Computed values

* Dy:ZrO₂ in the antipolar Pbca phase, 12.5 cation% Dy, with compensating V_O on 3.12% of O sites, zero stress, one Zr₂₈Dy₄O₆₂ special quasirandom structure (SQS): LDA (remark: not checked against measurements) pseudocubic lattice parameter, shortest axis 5.052 angstrom, bpc (apc ≤ bpc ≤ cpc) 5.095 angstrom, long-axis lattice parameter of the pseudocubic cell 5.191 angstrom
* tetragonal (P42/nmc) HfO2 with Be on 3.12% of the cation sites and compensating vacancies on 1.56% of the O sites, stress-free, one quasi-random Hf31BeO63 cell: r²SCAN+rVV10 (remark: not checked against measurements; the tetragonal cell is distorted, and is tetragonal only on average) pseudocubic lattice parameter, shortest axis 5.050 angstrom, bpc (apc ≤ bpc ≤ cpc) 5.055 angstrom, long-axis lattice parameter of the pseudocubic cell 5.170 angstrom